1. WSi2 in No. 139, interstitial H diffusion: DFT-r2SCAN (remark: not checked against measurements) classical (001) in-plane migration barrier (no ZPE) 0.31 eV, energy barrier to diffusion parallel to the (001) plane including zero-point vibrational energy 0.31 eV